{"compound": "GeMnPt5", "space_group": "P4/mmm", "system": "neutral manganese-site vacancy (VMn)", "method": "r²SCAN with the RPA's correction", "RPA-corrected manganese vacancy formation energy [eV]": 3.65}